| formula | space group | system | theory | remark | result |
|---|---|---|---|---|---|
| PrOBr | P4/nmm | Se on Br's site | r2SCAN+rVV10 with HSE06 band edges | 4f levels left out | charge-state transition level (3+/2+) referenced to the VBM 0.07 eV; charge-state transition level (3+/2+) under the CBM 5.46 eV; charge-state transition level (2+/+) referenced to the VBM 0.34 eV; charge-state transition level (2+/+) under the CBM 5.19 eV; charge-state transition level (+/0) referenced to the VBM 0.82 eV; charge-state transition level (+/0) under the CBM 4.70 eV |
| CaLa₂Mg₃ | P4/mmm, tetragonal | dilute Sb solute | r2SCAN meta-GGA | it replaces Mg; with a chemical potential of -0.23 eV for the replaced atom | solution enthalpy referenced to the pure solute element -2.46 eV |
| C₄H₁₄MnN₈O₆(010) surface | P1̄, triclinic | O (out of HO) termination above H (out of HO) and H | r2SCAN+rVV10 | - | surface energy γ 0.22 J m⁻² |
| Ho₃CuSiS₇(112̄0) surface | P6₃, hexagonal | Ho (out of HoS) termination above Ho, S (out of HoS) and S, from the bulk band edges | r2SCAN meta-GGA | 4f levels left out | electron affinity 2.21 eV |
| K₃Cd₂SbO₆ | C2/m, monoclinic | self-trapped electron | r2SCAN meta-GGA | no self-trapped carrier was found | energy gain of the trapped state over the delocalized state 0.00 eV |
| Sr₃B₂S₆ | C2/c, monoclinic | S vacancy, Wyckoff site 8f, x = 0.07, y = 0.2, z = 0.93, optimal growth conditions for forming this defect | r2SCAN with HSE06 band edges | - | formation energy ΔEf with the Fermi level at the center of the bandgap 2.93 eV |
| Sr₂ZnP₂ | Ibam, orthorhombic | Sr vacancy, Δμ at the growth limit of lowest defect ΔHf | r2SCAN+rVV10 with HSE06 band edges | - | formation energy at the VBM for charge state +2 1.85 eV; formation energy at the VBM for charge state +1 2.52 eV; formation energy at the VBM for charge state 0 2.19 eV; formation energy at the VBM for charge state -2 2.77 eV |
| CaZrV₂O₈ | I4̄m2, tetragonal | Ca-on-Zr antisite defect | r2SCAN with HSE06 band edges | further charges may be stable | number of unpaired electrons (q = -1) 1; number of unpaired electrons (q = -2) 0.00 |
| YRu₂Zn₂₀(111) surface | Fd3̄m, cubic | 3 Zn termination above RuZn₃ | r2SCAN meta-GGA | - | work function 4.38 eV |
| zinc fluorotitanate | R3̄, rhombohedral | self-trapped hole | r2SCAN meta-GGA | - | energy gain of the trapped state over the delocalized state 1.22 eV; level position above the VBM 2.66 eV; lattice deformation energy 1.44 eV; hopping barrier 0.53 eV |
| LaIr₂B₂(010) surface | Fddd, orthorhombic | B termination above LaIr₂ | r2SCAN meta-GGA | - | displacement of surface boron atoms away from the middle of the slab -0.13 Å |
| alpha-germanium | - | substitutional C impurity complexed with a substitutional Si impurity | HSE06 hybrid DFT | - | association energy (> 0 is attractive) for p-type limit, EF = Ev 0.11 eV; association energy (> 0 is attractive) for EF = Ev + Eg/2 0.11 eV; association energy (> 0 is attractive) for n-type limit, EF = Ec 0.11 eV; association energy (> 0 is attractive) for neutral defects 0.11 eV |